DFT results

RPBE//rev-vdW-DF2 gives SiHCl adsorbed on the Ru(0001) surface (remark: the same calculation in rev-vdW-DF2 missed its lab check; some starts fell apart, so it may be short-lived) a formation energy referenced to gas-phase SiH4, HCl and H2 of -2.26 eV.

optB88-vdW//rev-vdW-DF2 gives surface-bound Mo(N(CH3)2) on molybdenum (111) (remark: the same calculation in rev-vdW-DF2 missed its lab check) an E_form using solid Mo and CH4, NH3 and H2 gases as references of 0.43 eV.